Calculated properties

HgCu<sub>3</sub>Rb<sub>2</sub>F<sub>12</sub> [C2/m] by HSE => theoretical bandgap E<sub>g</sub> for a single spin orientation 2.05 eV